First-principles data

alpha-quartz SiO2 (space group P3221), As on Si's site next to interstitial F, charge +1, spin 1/2, about C1 symmetry, nucleus: O with 2 Si at 1.65 Å, 1.93 Å from the atom with the most spin by r2SCAN on HSE06 geometries -> quadrupole coupling eQVzz/h of ¹⁷O 7.21 MHz, net spin on the atom (in its Voronoi cell) 0.407 electrons
HfO2 (space group Pca21, #29), Hf vacancy defect (Vac_Hf), charge -3, spin 1/2, about C1 symmetry, nucleus: O with 2 Hf at 2.11 to 2.12 Å and 1 O at 2.20 Å, with the most spin by r2SCAN on HSE06 geometries (remark: this charge is never the stable one; the electron may be partly the host's own) -> quadrupole coupling eQVzz/h of ¹⁷O -12.6 MHz, net spin on the atom (in its Voronoi cell) 0.765 electrons